Compound  Space group  System  Functional  Remark  Result
one silver atom incorporated on the titanium sublattice of Ti5Si3 at 3.8 Å below the Si/Ti-terminated (0001) face  -  -  rev-vdW-DF2  -  height of Ag above the clean surface's top atoms -3.75 Å; displacement of Ag from the lattice site 0.10 Å; distance from Ag to the nearest Si 2.62 Å; distance from Ag to the nearest Ti 2.67 Å; Bader charge of Ag -0.59 e; largest displacement of a host atom 0.09 Å
cubic HfN  Fm-3m  Ca incorporated on the Hf sublattice (Ca_Hf)  optB86b-vdW on r2SCAN geometries  not checked against measurements  solution energy (against bulk Ca and bulk Hf) 0.38 eV
HfZrO4  Pc  pair made of the H interstitial and La incorporated on the Zr sublattice (H_i–La_Zr), polar orthorhombic phase, Hf and Zr in alternate (001) planes, charge -1, spin 1/2, about C1 symmetry  HSE  this charge is never the stable one  net spin on all the H atoms 0.01 electrons; net spin on all the Hf atoms 0.10 electrons; net spin on all the La atoms 0.00 electrons; net spin on all the O atoms 0.30 electrons; net spin on all the Zr atoms 0.59 electrons
interstitial oxygen close to the interface of m-ZrO2(001) with amorphous SiO2  -  3.6 Å into the monoclinic ZrO2 from interface 1, bonded to 1 O + 3 Zr at charge +2, bonded to 3 Zr at charge -2  HSE  one site in one model; includes a wider rearrangement of the stack; the defect moves or rebonds away from this site; its depth differs with its charge; this method missed its lab check  transition level above valence band of monoclinic ZrO2 (0/-2) 1.76 eV; transition level below conduction band of monoclinic ZrO2 (0/-2) 3.45 eV; transition level above valence band of amorphous SiO2 (0/-2) 2.31 eV; transition level below conduction band of amorphous SiO2 (0/-2) 5.16 eV